r2SCAN on r2SCAN+rVV10 geometries predicts that a Cl atom (bonded to Al) of intact adsorbed AlMe2Cl on SiO<sub>2</sub> (amorphous, 4.1 surface F per nm²) (θ = 0.69 nm⁻²) (remark: one small patch, and a learned potential made the glass; the surface is metastable, as it has a lower form; at best metastable, as a reacted form is lower) has a Bader atomic charge q(Cl) in the electronic ground state of -0.82 e, a Bader charge on Cl in the core-hole state, including the charge of the hole of 0.01 e and a number of electrons gained by the adsorbate on core-hole formation from Bader analysis, which overestimates the charge transfer of 0.06.
r2SCAN with HSE06 band edges + a polaron self-interaction correction gives a Nb-on-Ba substitution in tetragonal barium metatitanate [No. 99] (remark: the perfect host is probably unstable at 0 K; such peaks were too low in GaN) an emission maximum assuming radiative hole capture by a center of charge +2 of 1.58 eV.
HSE06 predicts that an interstitial H atom next to a Ti-on-Hf substitution in ferroelectric orthorhombic hafnium(IV) oxide (charge -2, spin 1/2, about C1 symmetry, nucleus: Ti with 7 O at 2.08 to 2.47 Å, part of the defect and with the most spin) (remark: transition-metal guests' couplings missed their lab check; the electron may be partly the host's own; the orbital term is left out, and may be large) has an A<sub>dip</sub>(⁴⁷Ti) (A∥ = A<sub>iso</sub> + 2A_dip) of 16.8 MHz.
r2SCAN with a full core hole predicts that an O atom (neighbours Zn at 2.01 Å (which has 4 O), In at 2.09 Å (4 O), In at 2.24 Å (5 O), In at 2.28 Å (6 O); 2.61 Å from the defect) at an O vacancy (charge 0; the missing O was bonded to 3 In and 1 Zn; nearest metals Zn at 1.6 Å, In at 2.1 Å, In at 2.3 Å, In at 2.8 Å and In at 2.9 Å) in amorphous In-Ga-Zn-O (In:Ga:Zn = 5:1:6) (remark: such values missed their lab check; a learned potential made the glass) has an O K-edge absorption onset shift relative to the same atom without the defect of -0.39 eV and a shift of the intensity-weighted mean energy of the O K-edge absorption vs. the same atom with the defect absent of -0.18 eV.
transition-state theory on RPBE with r2SCAN+rVV10's prefactor gives Mo adatom at a close-packed Ag(100) step (remark: the same calculation in r2SCAN+rVV10 missed its lab check on barriers; the adatom is metastable, as it's lower once it enters or rearranges the surface) a step-down hop rate per path at 25 °C of 140 s⁻¹, a step-down hop rate per path at 100 °C of 17000 s⁻¹, a step-down hop rate per path at 250 °C of 3.9e+06 s⁻¹ and a step-down hop rate per path at 400 °C of 8e+07 s⁻¹.
ωB97M-V/C-PCM//B3LYP-D4 with no outer waters predicts that the aqueous half-reaction [MoOCl2(OH)3]²⁻ + H⁺ + e⁻ ⇌ [MoCl2(OH)4]²⁻ (remark: the same calculation in ωB97M-V/SMD missed its lab check) has an E° vs SHE of -0.15 V.
HSE06 ΔSCF predicts that a Si atom (bonded to 2 O at 1.62 Å and 2 Si at 2.32 to 2.35 Å; bonded to the added O; 1.0 Å into the Si from the interface) at interstitial O (charge 0; 0.3 Å into the Si from the interface) in a stack of (110)Si/SiO<sub>2</sub> structure (remark: atoms' shifts narrowly missed their lab check; one small model of the interface; the frozen core made Si's shifts 12% too large in test molecules) has a Si 2p BE shift vs. the same atom without the defect of 0.53 eV.
HSE06-D3(BJ)//r2SCAN+rVV10 gives the reaction O-H* + O-Zr(C5H5)(NMe2)2* → (O)2Zr(C5H5)(NMe2)* + HNMe2 (later ligand exchange; following O-H* + ZrCp(NMe2)3 → O-Zr(C5H5)(NMe2)2* + HNMe2; the grafted Zr is bonded to two O and one OH of the surface) on hydroxylated monoclinic ZrO2(001), with 7.5 bridging OH per nm² (1.07 nm² cell) (remark: not checked against measurements) a ΔE<sub>rxn</sub> (to separated products) of 0.11 eV, a ΔE<sub>r</sub> (to separated products, best site found) of 0.01 eV, a reaction energy to the adsorbed products, before desorption of -1.23 eV and an E<sub>des</sub> of the gas-phase product of 1.34 eV.
RPBE//rev-vdW-DF2 gives the reaction Ti(N(CH3)2)2Cl2* → Ti(N(CH3)2)Cl2* + N(CH3)2* on Al-terminated γ-TiAl(110) precovered with 3.7 N(CH3)2 per nm² (1.37 nm² surface supercell) (remark: the layer rearranges into a higher form than its reference, and a lower one may exist; the reactant is unbound in this method, so this means little) an activation barrier relative to the adsorbed reactant of 5.13 eV.
r2SCAN gives a Zn atom (bonded to 4 O; 3.13 Å from the defect) at an O vacancy holding one H (charge -1; as H on metal; the missing O was bonded to 4 Zn; nearest metals Zn at 1.9 Å, Zn at 1.9 Å, Zn at 2.0 Å, Zn at 2.5 Å and In at 3.0 Å) in amorphous In-Zn-O with In:Zn = 1:5 (remark: not checked against measurements; a learned potential made the glass; it may ionize in a larger cell; metals trap two of the electrons, and in HSE06 such forms are almost never as stable as charge +1; without the cell's charged background, about 0.2 eV higher per unit of positive charge; with the core hole its sign may differ) an initial-state contribution to the Zn 1s binding energy shift from the average over Zn atoms in the defect-free film of 0.07 eV and an initial-state ΔBE(Zn 1s) vs. the same atom without the defect of -0.06 eV.
r2SCAN gives a germanium vacancy close to the Ge(001)/GeO<sub>2</sub> interface (0.1 Å into the amorphous GeO2 from interface 2, at a site bonded to 1 Ge + 3 O, Fermi level at the VBM of Ge, against Ge) (remark: one site in one model; includes a wider rearrangement of the stack; not checked against measurements) a ΔE<sub>f</sub>, charge state 0 of 0.39 eV.
r2SCAN predicts that an interstitial H atom next to a C-on-O substitution in c-diindium trioxide (total magnetic moment 1 μB for q = +2 and 0 μB for q = +1) (remark: it has rearranged away from the named sites; one charge is never the lowest (negative U); from an extrapolated curve; such values missed their lab check) has a relaxation energy in charge state +1, from the equilibrium geometry of charge state +2 of 0.79 eV and a Huang–Rhys factor in charge state +1, starting from the geometry of charge state +2 of 23.
PBEsol on HSE06 geometries predicts that a Nb-on-Si substitution in 4H-carborundum (4H polytype, charge -1, spin 1, on the quasi-cubic site of Si, about C3v symmetry, nucleus: C with 3 Si at 1.85 Å and 1 Nb at 2.23 Å, 2.23 Å from the atom with the most spin) has a ¹³C Fermi contact term a of -9.74 MHz, a dipolar part of the ¹³C hyperfine interaction, (A∥ − A<sub>iso</sub>)/2 of -0.09 MHz and a Voronoi spin population of the atom of 0.047 electrons.
HSE06 gives P on Si's site next to P on Si's site in ZrSiO4 [I41/amd] (charge +1, spin 1/2, about Cs symmetry, nucleus: O with 1 P at 1.55 Å and 2 Zr at 2.24 to 2.33 Å, 4.37 Å from the atom with the most spin, mean of 2 alike) (remark: this charge is never the stable one) a smallest-magnitude principal value of the ¹⁷O hyperfine tensor of -2.41 MHz, an intermediate-magnitude principal value of the ¹⁷O hyperfine tensor of -2.52 MHz, a largest-magnitude principal value of the ¹⁷O hyperfine tensor of -3.04 MHz and a core-polarization contribution to the ¹⁷O isotropic hyperfine coupling constant of -0.03 MHz.
DD-r2SCAN + one-dimensional multiphonon theory with HSE06 coupling predicts that Zn on Ti's site in anatase TiO2 [I41/amd] (net spin 1 μB at charge -1 and 0 μB at charge -2) (remark: one charge is never the lowest (negative U); the host also self-traps holes; from an extrapolated curve; near or past the s-wave limit, so it only shows fast capture; such values missed their lab check badly, and real capture can be far faster) has a direct NMP hole capture cross section, 300 K, charge state -2 of 8.4e-14 cm².
optB88-vdW//rev-vdW-DF2 predicts that the surface step HCOOH* + F* → HCOO* + HF* on an Mo(321) slab carrying 10.8 preadsorbed F atoms per nm² (1.11 nm² surface supercell) (remark: not checked against measurements) has a reaction energy relative to isolated adsorbed species, without coadsorbate interactions of 0.17 eV.
LAK on r2SCAN geometries gives an O atom (bonded to 1 In, 1 Ga and 2 Zn; 3.33 Å from the defect) at interstitial H (charge +1; as a hydroxyl; nearest metals In at 2.4 Å, In at 2.4 Å, Ga at 2.4 Å, Zn at 2.6 Å and Zn at 3.2 Å) in amorphous In-Ga-Zn-O (In:Ga:Zn = 3:1:2) (remark: such values missed their lab check; a learned potential made the glass) a ¹⁷O quadrupole coupling constant (C_Q) of -1.96 MHz.
optB86b-vdW on r2SCAN geometries predicts that vacancy-assisted Cr migration in TiAl<sub>3</sub> (titanium trialuminide) [No. 139] (starting from an Cr_Al–V_Al pair, whose minimum-energy arrangement puts Cr on the Ti sublattice) has a local magnetic moment on Cr in the transition state of 2.46 Bohr magnetons.
harmonic transition-state theory on RPBE//rev-vdW-DF2 gives the surface reaction SiHCl<sub>3</sub>_ads → SiHCl<sub>2</sub>_ads + Cl_ads on NiSi(010) terminated by both Ni and Si atoms (axis convention b < a < c) (remark: the reactant is unbound in this method, so this means little) a decadic logarithm of the forward rate coefficient in s⁻¹ at 200 °C of 10.0, a decadic logarithm of the forward rate coefficient in s⁻¹ at 300 °C of 10.5 and a decadic logarithm of the forward rate coefficient in s⁻¹ at 400 °C of 10.9.
LDA gives tetragonal (P42/nmc) ZrO2 with Ti on 12.5% of the cation sites (clamped to the polar phase's (001) plane at -2% biaxial strain, in its own lowest orientation, one quasi-random Zr28Ti4O64 cell) (remark: the same calculation in r2SCAN+rVV10 missed its lab check) a ΔE vs. polar Pca21 film of 3.9 meV per formula unit.
LAK on r2SCAN geometries predicts that an In atom (bonded to 6 O; 3.41 Å from the defect) at an O vacancy holding two H (charge +2; as one H on metal and a hydroxyl; the missing O was bonded to 2 Ga and 1 Zn; nearest metals Ga at 1.9 Å, Ga at 2.2 Å, Zn at 2.6 Å, Ga at 3.0 Å and Ga at 3.6 Å) in amorphous In-Ga-Zn-O (In:Ga:Zn = 1:4:1) (remark: such values missed their lab check, which had only other elements; a learned potential made the glass) has a ¹¹⁵In nuclear quadrupole coupling constant (C_Q) of 201 MHz.
r2SCAN+rVV10 gives a self-supporting (101)-cut sheet of tetragonal anatase (I41/amd) TiO<sub>2</sub> made up of 6 layers of cations (dopants in the middle layers: 1 Ce for Ti in a bare 2×1 cell of 39 Å²) (remark: not checked against measurements) a solution energy (taking up fluorite CeO2 and giving off rutile TiO2) of 2.111 eV per Ce and an absolute value of the change in the vacuum potential jump on dopant incorporation of 0.03 eV.
r2SCAN gives dissolved Sn in NbAl<sub>3</sub> (niobium trialuminide) [No. 139] (element-rich limits at μ<sub>i</sub> = μ<sub>i</sub>(pure element) or where a vacancy formation energy reaches zero, other compounds neglected) (remark: this method missed its lab check) a Nb-rich equilibrium activation enthalpy of diffusion via V_Al, with its most stable site as the zero of energy of 2.49 eV and an Al-rich equilibrium activation enthalpy of diffusion via V_Al, with its most stable site as the zero of energy of 3.13 eV.
HSE06 gives Al on Si's site next to O on N's site in Si2N2O [Cmc21] (charge +1, spin 1/2, about C1 symmetry) an integrated spin density summed over all Al sites of -0.01 electrons, an integrated spin density summed over all N sites of 0.94 electrons, an integrated spin density summed over all O sites of 0.08 electrons and an integrated spin density summed over all Si sites of -0.01 electrons.